formula, symmetry, system, method, result
BaCd₄Sr₂, Immm, -, r2SCAN, C_abs/V of a small sphere in water (400–700 nm) 48 μm²/μm³; C_abs/V of a small sphere in water (700–1350 nm) 6.1 μm²/μm³
BeCdTe₂, Pmn2₁, -, r²SCAN+rVV10, elastic stiffness constant C44 31.0 GPa; elastic stiffness constant C55 30.4 GPa; elastic stiffness constant C66 14.5 GPa
Ru₅Sc₆Zn, Immm, -, r2SCAN, ρλ along the worst axis 13.6 ×10⁻¹⁶ Ω m²
PdPtCu3, C2/m, -, r2SCAN, avg. Bader charge (Pd) -0.23 e; avg. Bader charge (Pt) -0.46 e; avg. Bader charge (Cu) 0.23 e
Ir₂NiW, Pmmm, 193Ir Mössbauer spectroscopy, r2SCAN, isomer shift (IS) at the Ir site relative to Ir metal 0.78 mm/s
Co₃Fe₃Ge₂, Pmmm, -, r2SCAN, "L* 79; CIELAB a* (+ red, − green) 1; b* coordinate in CIELAB colour space 3; CIELAB chroma C* 4"
C₄H₈N₁₀O₂, P1̄, -, r²SCAN+rVV10 shifted to the HSE06 gap, refractive index n at 35° from [100] (λ = 589 nm) 1.51; refractive index for 589 nm light polarised at an angle of 27° to the b-axis 1.83; refractive index n at 55° from [100] (λ = 589 nm) 2.24
CoNi₃P₂, Ibam, -, r2SCAN, ε2^inter(0.5 eV) 41; ε2^inter(0.75 eV) 30; ε2^inter(1 eV) 35; ε2^inter(1.25 eV) 28; ε2^inter(1.5 eV) 19; ε2^inter(2 eV) 16
AsGeNiO₆, P3̄1c, -, r²SCAN+U, nickel site moment 1.82 μ_B; oxygen site moment 0.18 μ_B
NaS₃SbZn, P2₁/m, -, r²SCAN+rVV10, avg. Bader charge (Na) 0.87 e; avg. Bader charge (Zn) 0.94 e; avg. Bader charge (Sb) 1.27 e; avg. Bader charge (S) -1.03 e
Tl2SrP2O6, C2/m, -, r2SCAN, volume 16.6 Å^3/atom
AlZn₇, I4/mmm, -, r2SCAN, volume 14.6 Å^3/atom
CPbSc₃, Pm3̄m, -, r2SCAN, avg. Bader charge (Sc) 1.52 e; avg. Bader charge (Pb) -2.16 e; avg. Bader charge (C) -2.41 e
La₂Pd₃Si₅, Ibam, -, r2SCAN, mean imaginary part of the interband dielectric function from 800 to 2500 nm 35
Na3Np3GeS8, R-3m, -, r2SCAN, effective DOS Nv (T = 300 K) 1.1e+20 cm^-3; separation of the two highest valence bands in the VBM spin channel 0.23 eV; energy spacing ΔE between the α- and β-spin valence-band tops 0.40 eV
Ba₃InLaO₆, R3̄c, -, r2SCAN, modulus of hydrostatic compression 89.2 GPa